Calculated properties

Task: estimate the HSEsol result for a (1 0 0) slab of Hf2LaKO6 (#44) (8.8 Å thick layer) (remark: doubtful: the cells may differ in a second way, such as a distortion that only some of them made, so their differences needn't come from the stated change).
Answer: theoretical Eg (direct) 5.206 eV